Formula	Symmetry	Theory	Result
Ti5Si2C3	R-3m	r2SCAN meta-GGA	(ρλ)_max (worst transport axis) 45.3 ×10⁻¹⁶ Ω m²
Y2Pt6Sn	C2/m	r2SCAN meta-GGA	(ρλ)_max (worst transport axis) 25.1 ×10⁻¹⁶ Ω m²
Mg5AgAu3	P63/mcm	r2SCAN meta-GGA	(ρλ)_max (worst transport axis) 14.6 ×10⁻¹⁶ Ω m²
Ce2ONSe	P3m1	r2SCAN meta-GGA	(ρλ)_max (worst transport axis) 404 ×10⁻¹⁶ Ω m²; spin polarization P of the electric current 100 %
YZr2Ag	P4mm	r2SCAN meta-GGA	(ρλ)_max (worst transport axis) 30.1 ×10⁻¹⁶ Ω m²; spin polarization P of the electric current -17 %
Mg4Sc3Si8O24	P2	r2SCAN meta-GGA	(ρλ)_max (worst transport axis) 624 ×10⁻¹⁶ Ω m²; spin polarization P of the electric current -75 %
Cr2Al	I4/mmm	r2SCAN meta-GGA	(ρλ)_max (worst transport axis) 221 ×10⁻¹⁶ Ω m²
VIr6Al5	Immm	r2SCAN meta-GGA	(ρλ)_max (worst transport axis) 49.9 ×10⁻¹⁶ Ω m²
Ca2MgCu4Ga3	P-4m2	r2SCAN meta-GGA	(ρλ)_max (worst transport axis) 19.4 ×10⁻¹⁶ Ω m²
La3Co2Ga3	C2/m	r2SCAN meta-GGA	(ρλ)_max (worst transport axis) 32.6 ×10⁻¹⁶ Ω m²
Sr2Pd3Sb2As	Immm	r2SCAN meta-GGA	(ρλ)_max (worst transport axis) 41.0 ×10⁻¹⁶ Ω m²
Ba8BiP4	C2/m	r2SCAN+rVV10	(ρλ)_max (worst transport axis) 671 ×10⁻¹⁶ Ω m²; spin polarization P of the electric current -10 %
LaIr3Sn2	P6/mmm	r2SCAN meta-GGA	(ρλ)_max (worst transport axis) 44.6 ×10⁻¹⁶ Ω m²
MnBe2	P63/mmc	r2SCAN meta-GGA	(ρλ)_max (worst transport axis) 47.9 ×10⁻¹⁶ Ω m²
Ni5RuAl6	Cmmm	r2SCAN meta-GGA	(ρλ)_max (worst transport axis) 12.0 ×10⁻¹⁶ Ω m²
La6CoNiIn2	P-1	r2SCAN meta-GGA	(ρλ)_max (worst transport axis) 36.3 ×10⁻¹⁶ Ω m²
ZrVFe	Amm2	r2SCAN meta-GGA	(ρλ)_max (worst transport axis) 165 ×10⁻¹⁶ Ω m²
Co3AuAl4	P4/mmm	r2SCAN meta-GGA	(ρλ)_max (worst transport axis) 14.3 ×10⁻¹⁶ Ω m²; spin polarization P of the electric current 68 %
Ti2Pt9Cu	P4/mmm	r2SCAN meta-GGA	(ρλ)_max (worst transport axis) 14.7 ×10⁻¹⁶ Ω m²
NbNi14Al	P4/mmm	r2SCAN meta-GGA	(ρλ)_max (worst transport axis) 18.6 ×10⁻¹⁶ Ω m²; spin polarization P of the electric current 47 %
Mg4IrPt3	P4/mmm	r2SCAN meta-GGA	(ρλ)_max (worst transport axis) 18.0 ×10⁻¹⁶ Ω m²
Sc4Hf2Sn3N3	C2/c	r2SCAN meta-GGA	(ρλ)_max (worst transport axis) 34.8 ×10⁻¹⁶ Ω m²
Y3Sn4	Cmcm	r2SCAN meta-GGA	(ρλ)_max (worst transport axis) 40.9 ×10⁻¹⁶ Ω m²
Ca3AgGa3Sn2	P-62m	r2SCAN meta-GGA	(ρλ)_max (worst transport axis) 37.5 ×10⁻¹⁶ Ω m²
Hf2Cu3	I4/mmm	r2SCAN meta-GGA	(ρλ)_max (worst transport axis) 39.7 ×10⁻¹⁶ Ω m²
Y6AlTe3Se2	C2/m	r2SCAN+rVV10	(ρλ)_max (worst transport axis) 45.4 ×10⁻¹⁶ Ω m²
Ca2Ni3RhSn4	P-4m2	r2SCAN meta-GGA	(ρλ)_max (worst transport axis) 31.3 ×10⁻¹⁶ Ω m²; spin polarization P of the electric current 11 %
Ni2AuSn4	R-3m	r2SCAN meta-GGA	(ρλ)_max (worst transport axis) 24.5 ×10⁻¹⁶ Ω m²
La3Cu2Au3	Cmcm	r2SCAN meta-GGA	(ρλ)_max (worst transport axis) 28.2 ×10⁻¹⁶ Ω m²
Pd6Zn5In	Cmmm	r2SCAN meta-GGA	(ρλ)_max (worst transport axis) 15.1 ×10⁻¹⁶ Ω m²
Ba2Zn3Sn5	Ibam	r2SCAN meta-GGA	(ρλ)_max (worst transport axis) 94.8 ×10⁻¹⁶ Ω m²
Sr2Ga5Ge3	P-4m2	r2SCAN meta-GGA	(ρλ)_max (worst transport axis) 169 ×10⁻¹⁶ Ω m²